Simulation summary

The (001) facet of ZnVO3 [Pnma] (10.1 Å thick) was studied in r2SCAN, where its WF equals 4.99 eV.

Within WC, a (111)-oriented slab of Sr2Rh (~8 Å thick, outermost Sr replaced by La) is found to have a WF of 2.66 eV.

The (110) facet of Sc5Co4Sn [P4/mmm] (8.7 Å thick) was studied in HSE12s (remark: doubtful), where its WF equals 3.83 eV.

The (100) facet of Y3Pt2Ni [P2_1/m] (10.9 Å thick) was studied in PBEsol, where its WF equals 3.10 eV.

The (010) facet of Pt3Ni4 [Immm] (5.4 Å thick) was studied in r2SCAN, where its WF equals 5.03 eV.

A (001) film of Fe4Zn3 (about 10 Å thick ({100} on the underlying cubic axes)) was studied in r2SCAN (remark: doubtful), where its WF equals 4.15 eV.

Within r2SCAN, the (101) facet of MnAl [I4_1/amd] (13.2 Å thick) is found to have a WF of 4.00 eV.

The (010) facet of ordered Zr0.6Ti0.4N [Immm] (4.4 Å thick) was studied in r2SCAN, where its WF equals 2.67 eV.

Within PBEsol+D3(BJ), a (100)-oriented slab of BaIn3Bi (~7 Å thick, outermost In replaced by Pb) is found to have a WF of 3.30 eV.

Within r2SCAN, the (100) facet of CaPtCuGa2 [I-4m2] (8.2 Å thick) is found to have a WF of 3.69 eV.

The (010) facet of Pd2B [Pnnm] (5.1 Å thick) was studied in r2SCAN+SOC, where its WF equals 4.68 eV.

A (100)-oriented slab of TiTaSi (around 11 Å in thickness, indices relative to the ordered structure's axes, outermost Ti exchanged for Nb) was studied in r2SCAN, where its WF equals 4.27 eV.

The (100) surface of RhNi4Cu4 [I4/mmm] (7.6 Å film) was studied in HSE06 (remark: doubtful: the run may have ended in a false, metastable or unconverged electronic or spin state), where its WF equals 4.22 eV.

The (001) facet of Ag2Zn8Ga [C2/m] (19.0 Å thick) was studied in HSE06, where its WF equals 4.06 eV.

Within HSE06, the (010) facet of RhCu5Al6 [Cmmm] (6.3 Å thick) (remark: doubtful) is found to have a WF of 4.64 eV.

Within HSE06, the (11-20) facet of HfZr2NbN4 [R3m] (7.9 Å thick) is found to have a WF of 3.11 eV.

Within r2SCAN, the (010) surface of BaRh2In5 [Immm] (15.6 Å film) is found to have a WF of 3.70 eV.

Within r2SCAN+D3(BJ), the (001) facet of TiPdSi [Pnma] (3.7 Å thick) is found to have a WF of 3.77 eV.

Within r2SCAN, the (111) facet of Ta2Co6B [Fm-3m] (12.7 Å thick) (remark: doubtful) is found to have a WF of 5.26 eV.

Within HSE12s, the (100) facet of Pt8In [I4/mmm] (12.6 Å thick) is found to have a WF of 5.20 eV.

The (11-20) surface of Ag4CuIn3 [P3m1] (7.7 Å film) was studied in PBEsol, where its WF equals 4.16 eV.

The (001) facet of Ba2MoO4 [I4/mmm] (6.7 Å thick) was studied in HSE06 (remark: doubtful: the cell, or its vacuum, may be too small for this result), where its WF equals 1.29 eV.

The (010) facet of Pt2GeBi [Pbcm] (3.6 Å thick) was studied in HSE06, where its WF equals 4.71 eV.

The (0001) facet of Au2Zn3 [P-3m1] (10.6 Å thick) was studied in GAM (remark: doubtful), where its WF equals 4.15 eV.